* CaNiGa₂ (space group Cmcm): r2SCAN meta-GGA mean absorption of a small sphere in water from 700 to 1350 nm 4.9 μm² per μm³, mean absorption of a small sphere in water from 400 to 700 nm 24.2 μm² per μm³
* ordered Sr₀.₅Ca₃.₅Pd (space group C2/m): r2SCAN meta-GGA mean absorption of a small sphere in water from 700 to 1350 nm 5.6 μm² per μm³, mean absorption of a small sphere in water from 400 to 700 nm 59.9 μm² per μm³
* MgZn2-type ZrRe₂: r2SCAN meta-GGA mean absorption of a small sphere in water from 700 to 1350 nm 3.0 μm² per μm³, mean absorption of a small sphere in water from 400 to 700 nm 10.6 μm² per μm³
* Ir₄ZnB₃ (space group Pmmm), wavelength: 633, thickness: 10: DFT (PBEsol) mean absorption of a small sphere in water from 700 to 1350 nm 7.9 μm² per μm³, mean ε2 of the transitions between bands from 800 to 2500 nm 22.1
* Sn₃Sb₂Te₃ (space group P4/mmm): r2SCAN meta-GGA mean absorption of a small sphere in water from 700 to 1350 nm 2.4 μm² per μm³, mean absorption of a small sphere in water from 400 to 700 nm 8.6 μm² per μm³
* Pd5HgSe (space group P4/mmm): r2SCAN meta-GGA mean absorption of a small sphere in water from 700 to 1350 nm 3.7 μm² per μm³, mean absorption of a small sphere in water from 400 to 700 nm 17.6 μm² per μm³
* CaLuPd₂ (space group P4/mmm): r2SCAN meta-GGA mean absorption of a small sphere in water from 700 to 1350 nm 4.4 μm² per μm³, mean absorption of a small sphere in water from 400 to 700 nm 39.6 μm² per μm³
* PtGaAl (space group F-43m), wavelength: 633, thickness: 10: DFT (PBEsol) mean absorption of a small sphere in water from 700 to 1350 nm 1.6 μm² per μm³, mean ε2 of the transitions between bands from 800 to 2500 nm 21.8